RPA+ on HSE06's orbitals run on carborundum, Wᵢ migration, 3C, +1 charge state, unpaired electrons: 1 (remark: HSE06's own value at that k-point differs by 0.38 eV from that with the cell's usual sampling, so the defect's levels disperse or its state differs; this method missed its lab check) finished: three-dimensional diffusion barrier = 1.61 eV
HSE06 run on gallium(III) arsenide, Mgᵢ migration, zinc-blende, +2 charge state finished: three-dimensional diffusion barrier = 0.87 eV
r2SCAN run on yttrium(III) oxide, Alᵢ migration, bixbyite, +3 charge state (remark: this method missed its lab check) finished: three-dimensional diffusion barrier = 1.87 eV
HSE06 run on hafnium dioxide, migration of the Sr_Hf–v_Hf pair, monoclinic, -6 charge state (remark: The guest and the vacancy have formal charges of one sign, so they may repel, and be kept together only by the definition; this method missed its lab check) finished: activation energy for migration in the (1 0 0) plane = 3.16 eV